Formula, Symmetry, Functional, Intensity reflection coefficient at 450 nm [%], Intensity reflection coefficient at 550 nm [%], Intensity reflection coefficient at 633 nm [%], Intensity reflection coefficient at 650 nm [%]
MoNiP2, Pnma, r2SCAN, 47, 51, 49, 49
tetragonal PrCo2P2, No. 139, r2SCAN, 37, 41, 43, 46
BaFe2P2, I4/mmm, r2SCAN, 43, 48, 46, 46
YPd3B, P4mm, r2SCAN, 58, 55, 58, 58
tetragonal Cu2InAl3, No. 115, r2SCAN, 70, 48, 36, 37
monoclinic Y4Sc3S8, No. 12, r2SCAN, 7, 15, 53, 59
Ca2ZnP, Amm2, r2SCAN, 37, 42, 34, 34
Y6HfS8, Fm-3m, r2SCAN, 11, 40, 62, 67
MnPdCu2, P4/mmm, r2SCAN, 59, 62, 57, 57
tetragonal CaZnBi2, No. 129, r2SCAN+rVV10, 60, 49, 40, 39
CoNi4Rh4, I4/mmm, r2SCAN, 69, 72, 72, 72
tetragonal Ca2Pd4Ge3Bi, No. 115, r2SCAN, 35, 66, 68, 69